{"formula": "monoclinic ZnGaP2N5", "sg": "Cc, No. 9", "xc": "r²SCAN", "density [g/cm³]": 4.34, "cohesive energy [eV/atom]": 4.44}
{"formula": "monoclinic KCr3As3", "sg": "P21/m, No. 11", "xc": "r²SCAN+rVV10", "density [g/cm³]": 4.58, "energy above competing phases [meV/atom]": 122, "cohesive energy [eV/atom]": 3.34, "states at Fermi level [per eV per atom]": 0.31}
{"formula": "CoFeO2(OH)2", "sg": "Pm", "xc": "r²SCAN+rVV10", "density [g/cm³]": 4.96, "energy above competing phases [meV/atom]": 26, "cohesive energy [eV/atom]": 4.61}
{"formula": "monoclinic Na4Ca3Pb2O9", "sg": "C2/m, No. 12", "xc": "r²SCAN", "density [g/cm³]": 5.44, "cohesive energy [eV/atom]": 4.35}